reaction Ru(C6H6)(chd)* → Ru(C6H6)* + chd* on Ru(10-15) precovered with 1.2 chd per nm², 1.69 nm² cell, chd: 1,3-cyclohexadiene by harmonic transition-state theory on RPBE//rev-vdW-DF2 (remark: DFT didn't follow the whole path; may be too fast, as any rise to the separated fragments isn't counted) → log10 of the reaction probability per collision from the gas (300 °C, if the layer doesn't block it) -5.9
gas-phase dissociative ionization e⁻ + BH(tBu)2 → BH(tBu)⁺ (rearranged) + tBu + 2 e⁻ by B2GP-PLYP-D3(BJ)//ωB97X-D3(BJ) (remark: not checked against measurements) → thermochemical threshold energy at 0 K 9.70 eV
CH_S in free-standing monolayer 1T-ZrS2 by r2SCAN+rVV10 (remark: such values missed their lab check) → transition level above valence band (+2/+1) -0.58 eV, transition level below conduction band (+2/+1) 2.12 eV, transition level relative to the vacuum level (+2/+1) -7.38 eV, transition level above valence band (+1/-1) 0.57 eV, transition level below conduction band (+1/-1) 0.97 eV, transition level relative to the vacuum level (+1/-1) -6.23 eV
gas-phase protolysis W((CH3)3CN)2(N(CH3)2)2 + N2H4 → W((CH3)3CN)2(N(CH3)2)(NH2NH) + HN(CH3)2 by transition-state theory with Eckart tunneling on PBE0-D3(BJ)//ωB97X-D3(BJ) (remark: the same calculation in ωB97M-V missed its lab check on rates) → log10 of the rate constant in cm³ molecule⁻¹ s⁻¹ (100 °C, high-pressure limit) -20.2, log10 of the rate constant in cm³ molecule⁻¹ s⁻¹ (200 °C, high-pressure limit) -19.3, log10 of the rate constant in cm³ molecule⁻¹ s⁻¹ (300 °C, high-pressure limit) -18.6, log10 of the rate constant in cm³ molecule⁻¹ s⁻¹ (400 °C, high-pressure limit) -18.1
Mo2C (space group No. 60), ζ-Fe2N structure, a < c < b, shear along [001] on (100), remaining stresses relaxed to zero by DFT-r2SCAN → lowest phonon frequency (of the zone-centre optical modes, negative if imaginary, at 15.8% shear strain) 2.39 THz
amorphous SiO2 with 1.4 free OH groups per square nanometre, reaction Si(OCH3)3* + CH3OH(g) → Si(OCH3)4* + H* (on O) at a top Si atom (originally bonded to 4 O), periodic surface cell, 1.45 nm² in area by RPBE//r2SCAN+rVV10 (remark: not checked against measurements; a state may be metastable; another Si also takes a fifth neighbour, which the equation doesn't show; one patch of a glass that a learned potential made; the site is in a strained three-membered ring; the surface is metastable, as it has a lower form) → reaction energy of the ligand's uptake 0.14 eV
α-Ga2O3, tantalum replacing gallium (Ta_Ga), q = +2 by r2SCAN + T-matrix (remark: not checked against measurements; the defect's scattering is probably a little low; a charged defect's resonance can depend on the cell's size) → lowest resonant phonon-scattering frequency (sharp or broad, from the scattering phase shifts) 2.9 THz
amorphous Ga-Zn oxide (Ga:Zn = 1:2), Ga atom (bonded to 4 O; 3.46 Å from the defect) at an O vacancy (charge 0; the missing O was bonded to 1 Ga and 2 Zn; nearest metals Ga at 1.5 Å, Zn at 1.5 Å, Zn at 1.9 Å, Ga at 3.0 Å and Zn at 3.3 Å) by HSE06 on r2SCAN geometries (remark: such values missed their lab check; a learned potential made the glass) → quadrupole coupling C_Q of ⁷¹Ga -7.4 MHz
Ar at the Σ9 (114)[1-10] symmetric tilt grain boundary in bcc Mo, most stable interstitial site, one solute atom per 0.84 nm² by DFT-r2SCAN (remark: this method missed its lab check) → segregation energy from a substitutional site in bulk Mo (negative if bound) -1.49 eV
complexation of [Ce(H2O)8]³⁺ by C6H5O7³⁻ in aqueous solution, forming neutral [Ce(C6H5O7)(H2O)6] and releasing 2 H2O, ligand, in any protonation state: citrate by r2SCAN-D4/SMD//B3LYP-D4 with 12 explicit outer waters (remark: the same calculation in ωB97M-V/SMD missed its lab check; the method's mean absolute error on like measurements is 2.9 log units; Ce's f orbital was held fixed, which can move it by several kJ/mol) → log10 of the binding constant at 25 °C 13.3
non-crystalline La2Si2O7, reaction Si-O + CH3OH → Si-OCH3 + H-O of one molecule with one Si-O bond, at one 1.63 Å bond picked for a low transition state and for a low product, with the attacked Si bonded to 4 O, and the leaving O to 1 Si and 2 La at angles of 100° and 130° to the bond by transition-state theory on r2SCAN+rVV10 (remark: not checked against measurements; a learned potential made the glass; other bonds change too; may be several orders of magnitude too high; the search is unsure in glasses with a metal; the highest of 2 saddles; includes a lasting rearrangement of the glass; no tunnelling or back reaction) → log10 of the rate per bond in s⁻¹ (in equilibrium with the gas at 1 bar, 25 °C) 4.3
a-In-Zn-O (cation ratio In:Zn = 5:1), O atom (bonded to 3 In and 1 Zn; 2.65 Å from the defect) at interstitial H (charge -1; as a hydroxyl; nearest metals Zn at 2.5 Å, In at 2.6 Å, In at 2.9 Å, In at 2.9 Å and In at 3.0 Å) by DFT-r2SCAN (remark: such values missed their lab check; a learned potential made the glass; it may ionize in a larger cell; metals trap two of the electrons, and in HSE06 such forms are almost never as stable as charge +1) → quadrupole coupling C_Q of ¹⁷O 2.92 MHz, field-gradient asymmetry η 0.54
clean GaAs(110), etch step NF3(g) → F (on 1 Ga) + NF2 (on 1 As) (NF3 breaking its N-F bond), simulation box with 1.35 nm² in-plane area by HSE06-D3(BJ)//r2SCAN+rVV10 (remark: not checked against measurements) → adsorption energy before reaction (negative if bound) -0.20 eV, reaction energy (from the separated reactants to the product) -1.95 eV
ZnSe (F-43m) with As on 6.25% of the Se sites (1.4×10²¹ cm⁻³), periodic array of neutral dopants, at the undoped r2SCAN lattice by DFT-r2SCAN (remark: not checked against measurements) → mean linear lattice strain if the cell were freed -0.045 %, linear lattice strain per dopant density -0.32 Å³, calculated change in the band gap from the dopants' lattice strain alone 0.006 eV
adsorbed Zr monomer on TiN(111) with a full NH overlayer that continues the N sublattice by r2SCAN+rVV10 (remark: this method missed its lab check on metal adatoms; an idealized termination; one such structure, met by chance) → adsorption energy from the free atom, once it has entered or rearranged the surface -6.727 eV
NiSi2 (space group No. 225), tungsten diffusing by the vacancy mechanism, replacing nickel, with a nickel-site vacancy as its partner by PBEsol on r2SCAN geometries (remark: not checked against measurements; activation energies built on it missed their lab check) → migration barrier (in all three dimensions) 3.35 eV, top of the highest hop in which the guest moves (above the lowest guest-vacancy pair) 3.35 eV
gaseous AsCl2(NiPr2), name: dichloro(diisopropylamino)arsine by ωB97X-D3(BJ) → As-Cl distance (center to ligand) 2.198 Å, As-N distance 1.781 Å, Cl-As-Cl angle 95 degrees, Cl-As-N angle 100 degrees
4H-SiC (space group P63mc), vanadium (V, which isn't a vacancy) on Si's site next to interstitial C, 4H polytype, charge +2, spin 1/2, on the quasi-cubic site of Si, about Cs symmetry, nucleus: C with 3 Si at 1.86 to 1.91 Å and 1 V at 1.89 Å, 1.89 Å from the atom with the most spin, mean of 2 alike by DFT-HSE06 → isotropic ¹³C hyperfine coupling a -7.04 MHz, axial ¹³C hyperfine coupling b (A∥ = a + 2b) 4.88 MHz, net spin on the atom (in its Voronoi cell) 0.024 electrons, net s spin on the atom (in its PAW sphere) -0.001 electrons, net p spin on the atom (in its PAW sphere) 0.007 electrons
unmodified nickel (111), ordered monolayer of the phosphonic acid C8H19O3P (R-PO(OH)2 → RPO3* + H2, R = octyl), coverage 3.21 molecules nm⁻², 1 per surface cell by BEEF-vdW on rev-vdW-DF2 geometries (remark: not checked against measurements) → reaction energy per molecule (from the uncoated surface and the gas, negative if favourable) -0.82 eV, work function of the uncoated surface 5.27 eV
cubic SrTiO3 (Pm-3m) with Ta at 3.7% of the Ti positions and a dopant density of 6.2 × 10²⁰ /cm³, periodically doped with neutral impurities, r2SCAN cell parameters from before doping, excluding SOC by LAK on r2SCAN geometries (remark: not checked against measurements; forms that distort the whole host were lower) → band velocity relative to the undoped band's (corrected for the array's band folding, at the Fermi surface) 1.01, spectral weight kept by the unfolded band (at the Fermi surface) 99 %, share of the band on Ta (at the Fermi surface) 1.8 %, share of the band on the replaced atom before doping (at the Fermi surface) 3.6 %
hydroxylated m-ZrO2(-111) at a bridging OH coverage of 4.5 nm⁻², intact adsorbed XeF2, adsorbate coverage of 0.75 per nm² by r2SCAN on r2SCAN+rVV10 geometries (remark: at best metastable, as a reacted form is lower) → shift of the vacuum level by the adsorbate (relative to the adsorbate-free surface) -0.14 eV
non-crystalline TiSi2O6, one CO molecule, at one cell's bottleneck, in a ring of 1 Ti, 7 Si and 8 O atoms, centred 1.7 Å from the nearest atom of the undisturbed glass, closest contact O to O 2.58 Å by r2SCAN+rVV10 (remark: not checked against measurements; a learned potential made the glass) → barrier to permeation (highest point of the easiest path through the glass, relative to the free gas) 0.84 eV, barrier to diffusion (highest point of the easiest path through the glass, relative to the lowest site) 1.40 eV, zero-point correction to the barrier to permeation 0.06 eV
RhAl (CsCl prototype), Σ5 (310)[001] symmetric tilt GB, Ni on Rh site, 0.84 nm² per solute atom by DFT-PBEsol (remark: not checked against measurements) → segregation energy from a substitutional site in bulk RhAl (negative if bound) (most stable site) -0.60 eV
a-ZrO2/a-SiO2 stack, O atom (bonded to 3 Zr at 2.00 to 2.24 Å; 3.5 Å from the defect's centre; 4.4 Å into the amorphous ZrO2 from the interface) at interstitial H (charge -1; 3.1 Å into the amorphous ZrO2 from the interface) in a stack by PBEsol ΔSCF on HSE06 geometries (remark: atoms' shifts narrowly missed their lab check; one small model of the interface) → core-level O 1s binding-energy shift (relative to the same atom without the defect) -0.09 eV, initial-state part of the O 1s shift (relative to the same atom without the defect) -0.11 eV, final-state (screening) part of the O 1s shift (relative to the same atom without the defect) 0.02 eV
InGaZnO4, recoil event initiated on the oxygen sublattice, layered, Ga/Zn-ordered, axes b < a < c, PKA bonded to 1 Ga and 3 In, 182-atom supercell, 0 K, recoil ~3° off [-100], 28° from the closest bond direction, impact parameter 1.1 Å to the In atom 2.0 Å ahead, single trajectory, recoil energy 22.6 eV by r2SCAN molecular dynamics (remark: may be off, as a trajectory didn't conserve energy well) → distance of the struck atom from its site (at 311.6 fs) 2.17 Å
MgO, gallium–fluorine complex (Ga_Mg–F_O), charge 0, atom: O with 1 Ga at 2.10 Å and 5 Mg at 2.11 to 2.14 Å, 2.1 Å from the defect by DFT-r2SCAN → Bader charge of O (ground state) -1.60 e, change in the Bader charge of O (from the perfect crystal) 0.07 e
hexagonal La2O3 (space group P-3m1), Ge on La's site, net spin 1 μB at charge 0 and 0 μB at charge -1, in a metastable form at charge 0 by HISS (remark: one charge is never the lowest (negative U); such barriers missed their lab check, and real ones can be far lower) → classical capture barrier from the configuration-coordinate curves (electron capture at charge 0) 0.41 eV, Marcus capture barrier (electron capture at charge 0) 0.40 eV
Ti5Si3 (space group No. 193), germanium replacing silicon (Ge_Si) by DFT-r2SCAN (remark: not checked against measurements) → solution energy (against bulk Ge and bulk Si) 0.15 eV
otherwise H-covered Si(110), band of the bend of SiH bonded to three Si (6 modes per cell) beside the reacting site before the step SiHCl3(g) → SiHCl2* + Cl* (at two bonded surface atoms (bare Si and bare Si)), 1.3 nm² cell by DFT-PBEsol → harmonic wavenumber (intensity-weighted mean) 585 cm-1
Ge (Fd-3m) with Mg on 0.781% of the Ge sites (3.4×10²⁰ cm⁻³), periodic array of neutral dopants, at the undoped r2SCAN lattice, no spin-orbit coupling, conduction band edge taken at L by DFT-r2SCAN (remark: not checked against measurements) → shift on doping of the lowest level into which the conduction band edge splits 0.025 eV, spectral weight of the lowest level into which the conduction band edge splits 73 %, shift on doping of the second-lowest level into which the conduction band edge splits 0.116 eV, spectral weight of the second-lowest level into which the conduction band edge splits 17 %
a-Ga-Zn-O (cation ratio Ga:Zn = 1:5), Zn atom (bonded to 4 O; 3.59 Å from the defect) at interstitial H (charge -1; as H on metal; nearest metals Zn at 1.6 Å, Ga at 1.7 Å, Ga at 3.1 Å, Zn at 3.2 Å and Zn at 3.4 Å) by LAK on r2SCAN geometries (remark: such values missed their lab check; a learned potential made the glass; usually not the lowest form at this charge) → quadrupole coupling C_Q of ⁶⁷Zn 25.5 MHz
amorphous fluorinated silicon oxide (SiOF) with 7 at.% fluorine (simulation cell Si36F8O68), reaction Si-O + H2S → Si-SH + H-O of one molecule with one Si-O bond, one bond chosen as representative, 1.62 Å long, coordination 4 O at the attacked Si and 2 Si at the leaving O, angle at that O 142° by PBE0-D3(BJ) on r2SCAN+rVV10 geometries (remark: the glass is a bond-switching model) → calculated gap of the cell at Γ (before the molecule comes) 8.47 eV, calculated gap of the cell at Γ (with the molecule beside it, before it reacts) 6.11 eV, calculated gap of the cell at Γ (at the transition state) 6.67 eV, calculated gap of the cell at Γ (in the product) 7.02 eV